DFT results

We ran DFT (r2SCAN) on Be2B2O5 (Pna2_1) (temperature: 300) and found that its r2SCAN Boltzmann-transport lattice thermal conductivity κl along the best-conducting direction at 300 K is 99.33 W/(m K), its average LTC at 300 K excluding isotope scattering, from r2SCAN Boltzmann transport calculations is 82.35 W/(m K), its relative weight of four-phonon processes in the scattering of heat-conducting phonons at 300 K (r2SCAN Boltzmann transport) is 1.4 %, its phonon mean free path at which the normalized cumulative κL reaches 0.5 (BTE with r2SCAN, T = 300 K) is 192.5 nm, its lattice thermal conductivity along the a axis at 300 K from the Boltzmann transport equation with r2SCAN is 81.12 W/(m K) and its component of the lattice thermal conductivity tensor along b at 300 K (DFT-r2SCAN, BTE) is 62.41 W/(m K). When Na3Cu9Hf4Ti2O18 (C222_1) (spin polarisation off) is calculated with hybrid DFT (HSE06), the V/N is 13.0 A^3/atom. When Ag2Mg5Cd3I18 (C2) is calculated with hybrid DFT (HSE06), the theoretical smallest direct gap is 3.43 eV. We ran strained cells' levels (r2SCAN, without spin-orbit coupling) on hexagonal antiperovskite Ba3BiN (temperature: 900, bands: hse06, carriers: holes, doping: 19) and found that its valence-band deformation potential is 1.5 eV. When Si3C2 (R3m) is calculated with r2SCAN+rVV10, the bulk modulus B is 180 GPa. We ran r2SCAN+U+rVV10 on inverse spinel NiAl2O4 (Imma) (temperature: 300) (remark: without scattering by spins) and found that its lattice thermal conductivity along the most conductive direction at 300 K (BTE, r2SCAN+U) is 40.86 W/(m K), its average κL at 300 K without isotope scattering (r2SCAN+U, phonon BTE) is 41.43 W/(m K), its κph,a (300 K, r2SCAN+U BTE) is 40.85 W/(m K), its lattice contribution to the thermal conductivity along b at 300 K (Peierls–Boltzmann equation, r2SCAN with a Hubbard U correction) is 40.86 W/(m K) and its phonon thermal conductivity in the c direction at 300 K from the BTE with r2SCAN+U force constants is 39.45 W/(m K). We ran full matrix elements in PBEsol, on HSE06's bands on BeSi5C4N2 (P-4m2) (carriers: electrons) and found that its electron mobility calculated with full electron–phonon matrix elements is 1300 cm²/(V s). When CuGa3P2Se2 (P-4m2) is calculated with DFT (r2SCAN), the net magnetization is 0.00 Bohr magnetons per atom. We ran SCAN on TaIr3H (tantalum iridium hydride) (Pm-3m) and found that its theoretical E_gap is 0.00 eV. When Pt7S8 (platinum sulfide) (Pmmm) is calculated with r2SCAN+rVV10, the enthalpy of formation is -0.43 eV/atom. When BeSnSb2 (beryllium tin antimonide) (I-42d) is calculated with hybrid DFT (HSE06), the theoretical smallest direct gap is 0.79 eV. When Bi2NiO6 (bismuth nickel oxide) (Pbcn) is calculated with DFT (r2SCAN), the enthalpy of formation is -0.96 eV/atom. We ran r2SCAN+rVV10 on GeMo2O6 (P42/mnm) and found that its V/N is 10.4 A^3/atom. We ran phonons at Γ and the response to a field (r2SCAN+rVV10) on ordered Sn0.5Ge0.5Se (R3m) (temperature: 300, bands: hse06, carriers: holes, doping: 19) and found that its ε_static as supplied to AMSET is 100.0 and its effective polar optical phonon energy is 20 meV. When Zr2CCl2 (P-3m1) is calculated with DFT (r2SCAN), the V/N is 19.0 A^3/atom. We ran r2SCAN, quasi-harmonic to first order on PON (I41/a) and found that its average linear CTE at 300 K (r2SCAN) is 5.2 ×10⁻⁶ K⁻¹, its average linear thermal expansion coefficient from 300 to 1000 K calculated with r2SCAN is 7.9 ×10⁻⁶ K⁻¹, its average Grüneisen parameter at 300 K (r2SCAN) is 0.18 and its isochoric temperature derivative of pressure at 300 K from r2SCAN is 0.26 MPa/K. When ScHfN2 (scandium hafnium nitride) (I4_1/amd) is calculated with DFT (r2SCAN), the modulus of rigidity is 190 GPa and the modulus of elasticity is 454 GPa. We ran r2SCAN+rVV10 on HgSb (mercury antimonide) (Pbca) and found that its net magnetization is 0.00 Bohr magnetons per atom. We ran DFT (r2SCAN) on intermetallic NiHg (Pm-3m) and found that its modulus of rigidity is 26 GPa and its modulus of elasticity is 74 GPa. We ran DFT (r2SCAN) on the (112) surface of TaMo3 (Imma) and found that its workfunction is 4.35 eV. When Mg4Zn5V6O24 (I-4) (temperature: 300) is calculated with hybrid DFT (HSE06), the largest principal value of the lattice thermal conductivity tensor at 300 K (HSE06, phonon BTE) is 1.33 W/(m K), the κL,avg (300 K, isotopically pure, BTE, HSE06) is 1.17 W/(m K), the relative contribution of four-phonon processes to the scattering of heat-carrying modes at 300 K, from the Boltzmann transport equation with HSE06 is 17.3 %, the HSE06 BTE mean free path Λ50 at 50% thermal conductivity accumulation at 300 K is 1.0 nm, the a-axis lattice thermal conductivity at 300 K (BTE, HSE06) is 1.33 W/(m K) and the b-axis lattice thermal conductivity at 300 K (HSE06, phonon BTE) is 1.33 W/(m K). When Sc7B10S2 (P-6m2) is calculated with DFT (r2SCAN), the bulk modulus B is 172 GPa. When Ca2VO4(O2) (P2_1/c) is calculated with r2SCAN+U, the enthalpy of formation is -2.58 eV/atom. We ran DFT (r2SCAN) on β′-MgAg and found that its modulus of rigidity is 32 GPa and its modulus of elasticity is 84 GPa.